crystal  symmetry  theory  mixing enthalpy with respect to P-3m1 Ca2SnTe3 and P-3m1 Ca2SnSe3 [meV per atom]
Ca4Sn2TeSe5  C2/m  hybrid DFT (HSE06)  24.28